Simulation summary

With DD-PBE0 on HSE06 geometries, we obtain for a pair made of hafnium substituting for aluminum and germanium substituting for aluminum in w-AlN (charge -1, spin 1/2, about Cs symmetry, nucleus: N with 3 Al at 1.86 to 1.89 Å and 1 Hf at 2.11 Å, 2.11 Å from the atom with the most spin, mean of 2 alike) an isotropic hyperfine parameter A_iso of ¹⁴N of 1.67 MHz, an axial part b of the ¹⁴N hyperfine interaction (A∥ = a_iso + 2b) of 1.46 MHz, a C_Q(¹⁴N) of -0.85 MHz and a spin-up minus spin-down electron count in the atom's Voronoi cell of 0.043 electrons.